K₃As (space group Fm-3m, No. 225), -1% biaxial strain in the (110) plane by GLLB-SC => calculated electronic band gap 2.93 eV
ordered NaCl₀.₅Br₀.₅ (space group R-3m, No. 166), -1% biaxial strain in the (10-10) plane by GLLB-SC => calculated electronic band gap 8.02 eV